DFT results

Calculations on the (110) surface of orthorhombic Ti3GeC (No. 63) (film 6.0 angstroms in thickness) with hybrid DFT (HSE06) yield a density of states within about 0.2 eV of the Fermi energy of 0.399 states/eV per atom.

With DFT-PBEsol, we obtain for the (001) surface of tetragonal Nb2W (No. 139) (film 4.9 angstroms in thickness) (remark: doubtful) a density of states within about 0.2 eV of the Fermi energy of 1.125 states/eV per atom.

Calculations on hexagonal ZrZn3 (No. 194) with MS-B86bl yield a density of states within about 0.2 eV of the Fermi energy of 0.391 states/eV per atom.

With DFT (LDA), we obtain for hexagonal Mg2Tl (No. 189) a density of states within about 0.2 eV of the Fermi energy of 0.387 states/eV per atom.

Calculations on tetragonal NbW5Mo4 (No. 123) with TASK (remark: doubtful) yield a density of states within about 0.2 eV of the Fermi energy of 0.522 states/eV per atom.

With hybrid DFT (HSE06), we obtain for the (100) surface of tetragonal MoPt4 (No. 87) (film 12.4 angstroms in thickness) a density of states within about 0.2 eV of the Fermi energy of 0.505 states/eV per atom.

With BLYP, we obtain for tetragonal Sr8Ca (No. 139) a density of states within about 0.2 eV of the Fermi energy of 1.399 states/eV per atom.

Calculations on the (110) surface of monoclinic Zr2VN2 (No. 12) (film 12.3 angstroms in thickness) with DFT-PBEsol yield a density of states within about 0.2 eV of the Fermi energy of 0.570 states/eV per atom.

Calculations on tetragonal WPtAu (No. 129) with r2SCAN+SOC yield a density of states within about 0.2 eV of the Fermi energy of 0.447 states/eV per atom.

Calculations on the (100) surface of tetragonal CaPtPdGa2 (No. 129) (film 4.1 angstroms in thickness) with DFT (r2SCAN) yield a density of states within about 0.2 eV of the Fermi energy of 0.428 states/eV per atom.

With BEEF-vdW, we obtain for the (010) surface of monoclinic Sc4NS (No. 12) (film 10.0 angstroms in thickness) a density of states within about 0.2 eV of the Fermi energy of 1.043 states/eV per atom.

With vdW-DF2, we obtain for tetragonal UBiTe (No. 129) a density of states within about 0.2 eV of the Fermi energy of 1.156 states/eV per atom, a DOS spin polarization near EF of 80.09 % and a maximum local spin moment of 2.608 μ_B.

Calculations on the (010) surface of orthorhombic NbCoP (No. 62) (film 7.1 angstroms in thickness) with mBEEF yield a density of states within about 0.2 eV of the Fermi energy of 0.861 states/eV per atom.

Calculations on the (111) surface of cubic Ti6CSb2 (No. 225) (film 9.6 angstroms in thickness) with r2SCAN+D3(BJ)+SOC yield a density of states within about 0.2 eV of the Fermi energy of 1.099 states/eV per atom.

With r2SCAN+SOC, we obtain for the (100) surface of U2W (I4/mmm) (5.1 Å film) a density of states within about 0.2 eV of the Fermi energy of 2.764 states/eV per atom.

With optB88-vdW, we obtain for monoclinic IrPdSi2 (No. 11) a density of states within about 0.2 eV of the Fermi energy of 0.251 states/eV per atom.

With r2SCAN+SOC, we obtain for tetragonal Sr4ZnIn (No. 123) a density of states within about 0.2 eV of the Fermi energy of 0.767 states/eV per atom.

Calculations on Pt2NiZn (I4/mmm) with DFT (LDA) yield a density of states within about 0.2 eV of the Fermi energy of 1.099 states/eV per atom, a ⟨vF⟩ of 2.502 10⁵ m/s, a DOS spin polarization near EF of -55.86 % and a maximum local spin moment of 0.645 μ_B.

Calculations on the (010) surface of orthorhombic Sc5HfZn6 (No. 65) (film 7.0 angstroms in thickness) with hybrid DFT (HSE06) yield a density of states within about 0.2 eV of the Fermi energy of 0.618 states/eV per atom.

Calculations on a film with its surfaces parallel to the (001) planes of MoIr2 (t_film ≈ 11 Å, surface ∥ parent {0001}_hex, Ni replacing the outermost Ir) with hybrid DFT (HSE06) yield a density of states within about 0.2 eV of the Fermi energy of 0.636 states/eV per atom.

With rVV10, we obtain for a 2D sheet of monoclinic TaSn3S2Se6 (No. 10) (thickness 1 layer) a density of states within about 0.2 eV of the Fermi energy of 0.183 states/eV per atom.

With DFT (LDA), we obtain for tetragonal Rh4Zn3Sb (No. 139) a density of states within about 0.2 eV of the Fermi energy of 0.221 states/eV per atom.

With DFT (LDA), we obtain for a film with its surfaces parallel to the (100) planes of Ag4Al3 (parent-cubic {211} orientation, thickness of about 11 Å, with replacement of the outermost silver by copper) a density of states within about 0.2 eV of the Fermi energy of 0.346 states/eV per atom.

With DFT-PBEsol, we obtain for a film with its surfaces parallel to the (001) planes of TiZnBi (t_film ≈ 14 Å, surface ∥ parent {001}_tet) a density of states within about 0.2 eV of the Fermi energy of 0.644 states/eV per atom.